* breakdown of CH3OH* into CH3* and OH* on an Ru(0001) surface carrying a preadsorbed O layer of 11.8 atoms per nm², periodic surface cell of 1.02 square nanometres: harmonic transition-state theory on RPBE//rev-vdW-DF2 (remark: the barrier may be too high, as the path starts above the reactants' lowest state) log10 of the forward rate constant in s⁻¹ (200 °C) -11.8, log10 of the forward rate constant in s⁻¹ (300 °C) -7.4, log10 of the forward rate constant in s⁻¹ (400 °C) -4.3, log10 of the backward rate constant in s⁻¹ (300 °C, per site at unit coverages) -2.6, log10 of the reaction probability per collision from the gas (300 °C, if the layer doesn't block it) -24.7
* reaction MoO2(acac)2* → MoO2(CH3C(O)CC(CH3)O)(acac)* + H* on Mo(110) precovered with 14.3 Al per nm², 1.75 nm² cell, acac: acetylacetonate: harmonic transition-state theory on RPBE//rev-vdW-DF2 (remark: the barrier may be too high, as the path starts above the reactants' lowest state; may be too fast, as any rise to the separated fragments isn't counted) log10 of the forward rate constant in s⁻¹ (200 °C) 5.3, log10 of the forward rate constant in s⁻¹ (300 °C) 6.8, log10 of the forward rate constant in s⁻¹ (400 °C) 7.8, log10 of the reaction probability per collision from the gas (300 °C) 0.0
* the reaction (CH3)2NNH2* → N(CH3)2* + NH2* on Rh(111) precovered with 3.0 CH2CHCH2 per nm², 1.01 nm² cell: harmonic transition-state theory on RPBE//rev-vdW-DF2 (remark: may be too fast, as any rise to the separated fragments isn't counted; the reactant is unbound in this method, so this means little) log10 of the forward rate constant in s⁻¹ (200 °C) 9.3, log10 of the forward rate constant in s⁻¹ (300 °C) 10.1, log10 of the forward rate constant in s⁻¹ (400 °C) 10.7